Compound  Case  Theory  Remark  Transition level above valence band of Si (+2/0) [eV]
an O vacancy near the interface of HfSiO4 on Si(001)  2.9 Å into the amorphous HfSiO4 from interface 2, the lower (001) face of Si against HfSiO4, at a site bonded to 3 Hf  HISS  one site in one model; includes a wider rearrangement of the stack; not converged with the cell's size; a lower structure may be missing; the same calculation in HSE06 missed its lab check  0.63
O vacancy close to the Si(110)/SiO2 interface  2.6 Å into the amorphous SiO2 from interface 2, at a site bonded to 2 Si  r²SCAN  one site in one model; one charge is only metastable; its rebonding leaves an atom further out short of a bond; the same calculation in HSE06 missed its lab check  -0.58